Calculated properties

compound, case, functional, remark, intensity-weighted average harmonic wavenumber [1/cm]
a-SiO2 surface at a coverage of 4.1 OH/nm², "band of the antisymmetric C-H stretch of CH3 bonded to C (4 modes per cell) at the reacting site after the step O-H* + SiMe3(NEt2) → O-SiMe2(NEt2)* + CH4, 1.5 nm² per periodic cell", DFT-PBEsol, "such values missed their lab check in r2SCAN+rVV10; one small patch, and a learned potential made the glass; the product may have lower forms", 3037